Calculated properties

SnP2S6 (R3)
functional: HSE06, with r²SCAN's spin-orbit correction
calculated photodiode band gap: 2.16 eV

Ba5Sb2O2 (Cc)
functional: HSE
calculated band gap: 1.61 eV